Formula, Space group, Case, Method, Remark, Result
Al(N(CH3)2)2Cl* → Al(N(CH3)2)Cl* + N(CH3)2* on the Al/Ru-terminated RuAl(110) surface, -, -, r2SCAN+rVV10//rev-vdW-DF2, the same calculation in rev-vdW-DF2 missed its lab check; the slab's lower magnetic state isn't used, activation energy from the adsorbed reactant 0.66 eV; energy of the activated complex relative to the reactant in the gas phase -2.67 eV
TaC, Fm-3m, "in tension along [110], other stresses relaxed", DFT (r2SCAN), not checked against measurements; in r2SCAN an instability sets in before the peak, ε_eng at peak tensile stress 37.5 %
Co(CH2CHCH)(CO)3–H bond-breaking step Co(CH2CHCH2)(CO)3* → Co(CH2CHCH)(CO)3* + H* on Si-terminated CoSi2(111) with 2.7 N(CH3)2 nm⁻² preadsorbed, -, cell cross-section 1.49 nm^2, r2SCAN+rVV10//rev-vdW-DF2, the same calculation in rev-vdW-DF2 missed its lab check on clean surfaces' barriers; it binds differently on the clean surface, "change in transition-state energy from the clean surface, with both energies relative to the gas 0.35 eV"
gas-phase HfCl4 + GeH3 → HfCl3 + GeH3Cl abstraction transition state, -, along the doublet reaction coordinate, ωB97X-D3(BJ), -, imaginary frequency magnitude 38 cm^-1; Hirshfeld charge of the first reactant fragment -0.28 e; net spin population (α − β) on the first reactant moiety 0.95
"amorphous multicomponent oxide with In, Ga and Zn cations in a mole ratio of 4:2:3", -, "random O atom, no defects introduced", r2SCAN with a full core hole, such values missed their lab check; a learned potential made the glass, "mean of 48 site-resolved O K-edge NEXAFS onsets (threshold of 0.25 Mb, spectra broadened by 1 eV and calibrated to the experimental peak of ZnO) 531.90 eV; O K-edge onset (σ = 0.25 Mb, 1 eV broadening, calibrated to expt. ZnO peak, min. of 48 sites) 531.11 eV; photon energy at which the O K-edge absorption cross-section rises to 0.25 Mb (highest of 48 sites, 1 eV broadening, calibrated on the experimental ZnO peak) 532.92 eV; standard deviation (1σ) of the O K-edge absorption onset over 48 sites 0.48 eV; mean O K-edge leading-edge position at 0.25 Mb for the 4 sites with 2 In and 1 Ga in the first coordination shell (1 eV broadening, calibrated to the experimental ZnO peak position) 531.79 eV"
"NH2/NH-terminated β-Si3N4(0001) (6.0 NH2 nm⁻², 6.0 NH nm⁻²)", -, "band of the rock of CH2 bonded to C and N (mixed with the rock of CH3 bonded to C; the lower in wavenumber of 2 such; one mode per cell) at the reacting site before the step N-Hf(NH2)(NEtMe)2* + NH3 → N-Hf(NH2)2(NEtMe)* + HNEtMe (earlier: Hf(NEtMe)4 binds at N-H and loses NEtMe as HNEtMe, then NH3 replaces the grafted group's NEtMe with NH2, releasing HNEtMe), supercell cross-section 1.5 nm²", rev-vdW-DF2, not checked against measurements, IR intensity per cell with the field normal to the surface 0.1 km/mol
antiferrodistortive SrTiO3, -, "Tc_{Ti}, charge -1, spin 1, about C2h symmetry, nucleus: O with 1 Ti at 1.93 Å, 1 Tc at 1.98 Å and 2 Sr at 2.68 to 2.69 Å, 1.98 Å from the atom with the most spin, mean of 2 alike", hybrid DFT (HSE06), some of the distortion may be the host's own, isotropic ¹⁷O HFCC 0.55 MHz; anisotropic ¹⁷O hyperfine coupling constant b (A∥ = a + 2b) 3.27 MHz; ¹⁷O NQCC -2.37 MHz; EFG asymmetry parameter η 0.00; Voronoi spin population of the atom 0.095 electrons; Np↑ − Np↓ in the atom's PAW sphere 0.047 electrons
glassy In2O3, -, "In atom (bonded to 5 O; 3.06 Å from the defect) at an O vacancy with one H 2.6 Å away (charge -1; as H on metal; the missing O was bonded to 4 In; the metals nearest to the vacant site are In at 1.8 Å, In at 2.1 Å, In at 2.3 Å, In at 3.0 Å and In at 3.9 Å)", DFT (r2SCAN), "not checked against measurements; a learned potential made the glass; it may ionize in a larger cell; metals trap two of the electrons, and in HSE06 such forms are almost never as stable as charge +1; without the cell's charged background, about 0.2 eV higher per unit of positive charge; with the core hole its sign may differ", "initial-state In 1s core-level binding energy shift relative to the In average in the defect-free film 0.18 eV; ΔEB(In 1s, initial state) with respect to the same site in the defect-free cell -0.05 eV"